First-principles data

Compound	System	Method	Remark	log₁₀[r(1 Torr, 25 °C)/s⁻¹] for reaction from the gas phase (r per free site)	log₁₀[r(1 Torr, 250 °C)/s⁻¹] for reaction from the gas phase (r per free site)	log₁₀[r(1 Torr, 600 °C)/s⁻¹] for reaction from the gas phase (r per free site)	log10 of the rate constant in s⁻¹ for reaction from the adsorbed state at 25 °C	log10 of the rate constant in s⁻¹ for reaction from the adsorbed state at 250 °C	log10 of the rate constant in s⁻¹ for reaction from the adsorbed state at 600 °C
H-Si(110) surface with each top Si atom singly terminated	etch step (*Si)(*SiH)SiCl2 + Cl2(g) → (*SiH)SiCl3 + *SiCl (Cl2 breaking the Si-Si back bond; once the site has reacted with 1 HCl), computational cell spanning 1.25 nm² in the surface plane	transition-state theory on r2SCAN+rVV10	this method missed its lab check on barriers; a lower path may exist	-15.3	-7.6	-3.4	-9.1	-0.1	4.7